DFT results

- Hf2 Sc3 Zr1 (space group P2<sub>1</sub>/m): DFT-r2SCAN reflectance at a wavelength of 450 nm 57 %, reflectance at a wavelength of 550 nm 55 %, reflectance at a wavelength of 633 nm 51 %, reflectance at a wavelength of 650 nm 51 %
- Ga1 Ge2 Sr1 Zn1 (space group I-4m2): DFT-r2SCAN reflectance at a wavelength of 450 nm 61 %, reflectance at a wavelength of 550 nm 61 %, reflectance at a wavelength of 633 nm 60 %, reflectance at a wavelength of 650 nm 59 %
- Pd1 Sb2 Sm1 (space group P4/nmm): DFT-r2SCAN reflectance at a wavelength of 450 nm 46 %, reflectance at a wavelength of 550 nm 42 %, reflectance at a wavelength of 633 nm 55 %, reflectance at a wavelength of 650 nm 58 %
- Cu1 La2 Pt3 Zn4 (space group P-4m2): DFT-r2SCAN reflectance at a wavelength of 450 nm 46 %, reflectance at a wavelength of 550 nm 52 %, reflectance at a wavelength of 633 nm 64 %, reflectance at a wavelength of 650 nm 65 %
- Ir1 S2 (space group P-1): r²SCAN+rVV10 reflectance at a wavelength of 450 nm 44 %, reflectance at a wavelength of 550 nm 43 %, reflectance at a wavelength of 633 nm 44 %, reflectance at a wavelength of 650 nm 43 %
- Ca5Pt2Ga (space group I4/mcm): DFT-r2SCAN reflectance at a wavelength of 450 nm 55 %, reflectance at a wavelength of 550 nm 55 %, reflectance at a wavelength of 633 nm 59 %, reflectance at a wavelength of 650 nm 59 %
- Ag4 Ca2 In5 (space group Immm): DFT-r2SCAN reflectance at a wavelength of 450 nm 66 %, reflectance at a wavelength of 550 nm 69 %, reflectance at a wavelength of 633 nm 67 %, reflectance at a wavelength of 650 nm 67 %
- In2 Li3 (space group R-3m): DFT-r2SCAN reflectance at a wavelength of 450 nm 57 %, reflectance at a wavelength of 550 nm 53 %, reflectance at a wavelength of 633 nm 48 %, reflectance at a wavelength of 650 nm 48 %
- Ga2 La1 Ni1 Rh1 (space group P4/nmm): DFT-r2SCAN reflectance at a wavelength of 450 nm 55 %, reflectance at a wavelength of 550 nm 58 %, reflectance at a wavelength of 633 nm 58 %, reflectance at a wavelength of 650 nm 58 %
- Ti2NiRu (space group P4/mmm): DFT-r2SCAN reflectance at a wavelength of 450 nm 50 %, reflectance at a wavelength of 550 nm 49 %, reflectance at a wavelength of 633 nm 52 %, reflectance at a wavelength of 650 nm 52 %
- Ba2 Ge1 In3 Pt4 (space group P-4m2): DFT-r2SCAN reflectance at a wavelength of 450 nm 45 %, reflectance at a wavelength of 550 nm 61 %, reflectance at a wavelength of 633 nm 65 %, reflectance at a wavelength of 650 nm 65 %
- Gd1 Mg1 Pd1 (space group P-62m): DFT-r2SCAN reflectance at a wavelength of 450 nm 44 %, reflectance at a wavelength of 550 nm 60 %, reflectance at a wavelength of 633 nm 64 %, reflectance at a wavelength of 650 nm 64 %